{"compound": "Co3GeY2", "space_group": "P6_3/mmc", "system": "v_Ge[0], 36-atom cell, from the pure elements", "method": "HSE06", "remark": "doubtful: it includes the strain energy of another functional's geometry", "defect formation energy [eV]": -9.39}